Computed values

pristine Ru(0001) compared to a-Al2O3 with a surface OH density of 7.2 per nm², initial uptake of trimethylaluminium after the inhibitor bis(dimethylamino)dimethylsilane (100 Pa; a full layer wherever it stays), precursor pressure of 10 Pa by transition-state theory on r2SCAN+rVV10 (no better than guessing on published processes) (remark: this method missed its lab check on sticking probabilities; first steps on ideal surfaces, not a film's selectivity; one patch of a glass that a learned potential made; the slab has a lower form; this approach missed its lab check on selectivity; uptake on Ru(0001) may be too high) -> decadic logarithm of the uptake rate ratio r(Ru(0001))/r(Al2O3) at 150 °C 0.0